Within optB86b-vdW, lead calcium titanium oxide (PbCaTi2O6) (space group R3m) is found to have a mean electron mass of 1.14 electron masses.

lutetium aluminum niobium oxide (Lu4AlNbO10) (space group Cc) was studied in GGA-PBE (remark: doubtful), where its mean electron mass equals 0.71 electron masses.

Ga4B3P7 (space group Cm) was studied in GGA-PBE, where its mean electron mass equals 0.34 electron masses.

Within LDA, InGa3Se3S (space group P3m1) is found to have a mean electron mass of 0.09 electron masses.

Within GGA-PBE, a sheet of SnPbSSe (+2.25% biaxial strain in its plane) is found to have a mean electron mass of 0.15 electron masses.

ordered Sn0.125Si0.875C (space group Cm) was studied in GGA-PBE (remark: doubtful), where its mean electron mass equals 0.36 electron masses.

Within GLLB-SC, ordered MoS1.5Se0.25Te0.25 (space group Pm) (4 GPa) is found to have a mean electron mass of 0.67 electron masses.

bismutocolumbite (BiNbO4) (+3% shear deformation between [100] and [010]) was studied in WC, where its mean electron mass equals 0.93 electron masses.

Within TPSS, ordered Si0.5Ge2.5N4 (space group Pm) is found to have a mean electron mass of 0.27 electron masses.

K2SbNbO6 (space group Pm) was studied in vdW-DF2, where its mean electron mass equals 0.25 electron masses.

Within r2SCAN+D3(BJ), orthorhombic HgO (remark: doubtful) is found to have a mean electron mass of 1.06 electron masses.

ordered Hg0.25Zn0.75S (space group P3m1) (+1.5% biaxial (0001) strain at constant perpendicular cell length) was studied in GGA-PBEsol, where its mean electron mass equals 0.10 electron masses.

Within GGA-PBEsol, Mg2Zn3O5 (space group Imm2) (+3% biaxial strain in the (010) plane, other dimensions held) is found to have a mean electron mass of 0.22 electron masses.

ordered CaTi0.5Zr0.5O3 (space group P4/mmm) (8 GPa) was studied in GGA-PBEsol, where its mean electron mass equals 0.55 electron masses.

Within GLLB-SC, HfGe4SiN8 (space group C2/m) (uniaxial strain ∥ [001]: -2.25%) is found to have a mean electron mass of 0.23 electron masses.

Ge4SSe2Te (space group Pm) was studied in GGA-PBEsol (remark: doubtful), where its mean electron mass equals 0.30 electron masses.

In experiments on MoS2 (P63/mmc), the electron mass is 0.85 m_e (approximate, electron-doped surface layer, density of order 1e13 cm-2, ARPES). Within GLLB-SC, rhombohedral MoS2 is found to have a mean electron mass of 0.67 electron masses.

Within GGA-PBE, Ge2ZrSnO6 (space group Amm2) is found to have a mean electron mass of 0.44 electron masses.

InGa2Sb2As (space group P3m1) (6 GPa) was studied in r2SCAN+D3(BJ), where its mean electron mass equals 0.07 electron masses.

H2TeO4 (space group P212121) (-2.25% biaxial strain in the (001) plane, other dimensions held) was studied in r2SCAN+D3(BJ), where its mean electron mass equals 0.54 electron masses.

ordered Ti0.5Zr0.5O2 (space group Cmmm) was studied in r²SCAN (remark: doubtful), where its mean electron mass equals 0.95 electron masses.

Within PBE+U, PbHgSSe (space group P3m1) is found to have a mean electron mass of 0.11 electron masses.

Within AM05, ordered In0.5Ga0.5S0.5Te0.5 (space group Pm) (biaxially strained by +2.4% in the (001) plane) (remark: doubtful: the k-points may have missed a band edge, or a crossing of bands) is found to have a mean electron mass of 0.39 electron masses.

Within GGA-PBEsol, B2NP (space group Cm) is found to have a mean electron mass of 0.46 electron masses.